Simulation summary

We ran transition-state theory on optB88-vdW//r²SCAN+rVV10 on the reaction Mn(iPr-amd)2 → Mn(iPr-amd)* + iPr-amd* (Mn(iPr-amd)2 = bis(N,N'-diisopropylacetamidinato)manganese) on bare TiN(100) (1.78 nm² cell, gas at 10 Pa) (remark: r2SCAN+rVV10 missed its lab check on sticking probabilities; from a constrained structure, not a true saddle; with estimated vibrations) and found that its Arrhenius E_a of the reaction from the adsorbed state at 250 °C is 0.94 eV, its log10[k(250 °C)/s⁻¹] for the adsorbed precursor state reacting is 5.8, its log10(k_−1/s⁻¹) for the reverse step at 250 °C is 0.3 and its log₁₀ of the forward reaction rate per surface site (s⁻¹) at 250 °C, back reaction ignored is 4.1.
When the reaction HfCl4 → HfCl3* + Cl* at a full inhibitor layer of benzotriazole (bound by benzotriazole + OH* → C6H4N3* + H2O; 4.2 per nm²), less one molecule per cell, on amorphous HfO2 with 6.7 OH per 100 Å² of surface (1.19 nm² cell, gas at 10 Pa) is calculated with transition-state theory on r²SCAN+rVV10 (remark: not checked against measurements; from a constrained structure, not a true saddle; one patch of a glass that a learned potential made; the top may be a constrained point on the way into the layer; with estimated vibrations), the Arrhenius E_a of the reaction from the adsorbed state at 250 °C is 0.94 eV, the log10 of the prefactor of the reaction from the adsorbed state in s⁻¹ at 250 °C is 14.4, the log10[k(250 °C)/s⁻¹] for the adsorbed precursor state reacting is 5.4 and the log₁₀ of the forward reaction rate per surface site (s⁻¹) at 250 °C, back reaction ignored is 1.3.